DFT results

B3LYP-D4/C-PCM gives the first TS on the Ti–O cleavage pathway for F⁻ attack on the TiO2 model cluster Ti(OH)3-OTi(OH)3 in aqueous solution (6 further explicit waters, etchant at 1 mol/L, a path on which the metal first binds the new group; at this point: Ti-F forms) a Ti–O_LG distance (LG: leaving group) of 1.781 Å, an unsigned wavenumber of the imaginary mode of 106 cm^-1, a forming Ti–F bond distance of 2.758 Å and an angle θ between the incipient bond and the bond to the leaving group (LG) of 79 degrees.
B3LYP-D4/C-PCM gives the TS1 structure for attack of H3PO4 on Ti(OH)F2-OTi(OH)3 (a molecular model of TiO2) leading to Ti–O cleavage in water (3 further explicit waters, etchant at 1 mol/L, a path on which the metal first binds the new group; at this point: Ti-O forms) a Ti–O_LG distance (LG: leaving group) of 1.853 Å, an unsigned wavenumber of the imaginary mode of 79 cm^-1, a forming Ti–O bond distance of 2.754 Å and an angle θ between the incipient bond and the bond to the leaving group (LG) of 76 degrees.